Compound & System & Functional & Remark & Energy to release H to an interstitial site 3.8 Å into amorphous HfO2, Fermi level at the VBM of amorphous InGa3Zn2O8 [eV] & Hydrogen binding energy with respect to interstitial H 3.8 Å into amorphous HfO2 (positive = bound), Fermi level in the middle of the amorphous InGa3Zn2O8 band gap [eV] & Hydrogen binding energy with respect to interstitial H 3.8 Å into amorphous HfO2 (positive = bound), Fermi level at the conduction-band minimum of amorphous InGa3Zn2O8 [eV] \\
\hline
V_O with added H near the a-HfO2/a-InGa3Zn2O8 interface & 2.0 Å into the amorphous HfO2 from interface 1 & DFT-r2SCAN & one site in one model; includes a wider rearrangement of the stack; a lower structure may be missing; the passivant doesn't stay bonded at the defect; its depth differs with its charge; not checked against measurements & -0.29 & -0.29 & -0.29 \\